Simulation summary

compound, symmetry, system, method, remark, result, measured
NiCdGa, Amm2, -, HSE12s, -, calculated energy band gap 0.0 eV, -
Sr4Te2BrCl3, Cm, -, DFT-PBEsol, -, ΔE_f -2.2 eV per atom, -
Li2H6PtO6, P-3, -, MACE-MPA-0+D3(BJ) (machine-learned potential), -, lowest ω_opt(Γ) (< 0 if imaginary) 169.1 cm^-1, -
CsRbLiSb, P2₁/m, -, r2SCAN+rVV10, -, m_e* 0.21 m0, -
ordered AlP₀.₅Sb₀.₅, P3m1, -, DFT (LDA), -, calculated E_g (direct) 0.196 eV, -
LaAuPdIn, R3m, -, PET-OMat-S (machine-learned potential), -, c44 23.65 GPa; polycrystalline Poisson's ratio ν (Hill average) 0.375; polycrystalline P-wave velocity 3.135 km/s; polycrystalline shear wave velocity 1.403 km/s; θ_D from elastic constants 164.4 K, -
β-PbO₂, -, -, DFT-HSE06, -, calculated energy band gap 0.4 eV, optical gap = 1.7 eV (β)
RhAu₃, Pm-3m, -, MS2, -, ΔE_f 0.2 eV per atom, -
MoP2, Cmc21, "+2% biaxial strain in the (100) plane, other dimensions held", DFT-PBEsol, -, lowest ω_opt(Γ) (< 0 if imaginary) 207.2 cm^-1, -
Ca₃PbS₄, P4/mmm, P = 2 GPa, DD-RSH-CAM, -, calculated energy band gap 1.8 eV, -
InGa3NP2As, Pmm2, -1.5% biaxial strain in the (001) plane, CAM-B3LYP, -, calculated E_g (direct) 3.217 eV, -
GaAl2B2P5, Imm2, on the lattice of GaAl2B2As5, DFT-PBEsol, -, calculated E_g (direct) 0.573 eV, -
HfTeH₂, I4mm, -, DFT-PBEsol, -, m_e* 0.36 m0, -
HfTi2Fe, Immm, -, DFT-HSE06, -, calculated energy band gap 0.0 eV, -
HfRhCuSi₂, I-4m2, -, HSE12, -, mean density of states in a window of roughly ±0.2 eV centred on E_F 0.265 states/eV per atom, -
AgCuHgSiS₄, I-4, -, PET-OMat-S (machine-learned potential), without LO-TO splitting, highest-frequency Γ mode without LO–TO splitting 476 cm^-1, -
V2Pt3, I4/mmm, -, MACE-MPA-0 (machine-learned potential), -, incompressibility 235 GPa, -
Pb2GeSi7, Imm2, on the lattice of Sn2GeSi7, DFT-PBEsol, -, mean density of states in a window of roughly ±0.2 eV centred on E_F 0.090 states/eV per atom, -
Ge5SiN8, F-43m, -1.5% biaxial strain in the (111) plane, DFT-HSE06, -, calculated energy band gap 3.3 eV, -
CdHg₃S₃Te, Pmn2₁, -, PET-OMat-S (machine-learned potential), -, ΔE_f -0.2 eV per atom, -
CrCuTe₄, P2/m, -, DFT-HSE06, -, magnetization M 0.5 Bohr magnetons per atom, -
VP₂, C2/m, under uniaxial strain of +1.6% in the [001] direction, DFT-HSE06, -, calculated energy band gap 0.0 eV, -
Cs₂GeClBr₅, I4mm, -, PET-OMAD-S+D3(BJ) (machine-learned potential), -, c44 12.95 GPa; polycrystalline Poisson's ratio ν (Hill average) 0.253; polycrystalline P-wave velocity 2.515 km/s; polycrystalline shear wave velocity 1.447 km/s; θ_D from elastic constants 153.9 K, -
MgSbSe₂I, C2/m, -, MACE-MPA-0 (machine-learned potential), -, ΔE_f -0.8 eV per atom, -